DFT results

amorphous As50Ge16Te34
functional: r2SCAN with HSE06's shift
remark: a learned potential made the glass; this method failed a lab check: Tauc gap, between like materials
computed Tauc bandgap E_g: 0.641 eV